When the reaction OH* + HCOOH → O2CH* + H2O on methyl-functionalized amorphous SiO2 (model of SiOCH) with 2.8 Si-CH3/nm² and 1.4 OH/nm² (1.45 nm² cell, gas at 10 Pa) is calculated with transition-state theory on r2SCAN+rVV10 (remark: this method missed its lab check on sticking probabilities; one patch of a glass that a learned potential made; the saddle covers only part of the step; the slab may have a lower form), the Arrhenius activation energy at 250 °C, relative to the adsorbed state is 0.85 eV, the log10(ν / s⁻¹) of the reaction out of the adsorbed state at 250 °C is 11.4, the base-10 logarithm of the unimolecular rate constant from the adsorbed state in s⁻¹ at 250 °C is 3.2, the log k_b (base 10, backward reaction, s⁻¹) at 250 °C is 6.7 and the base-10 logarithm of the reactive sticking coefficient, 250 °C is -6.9.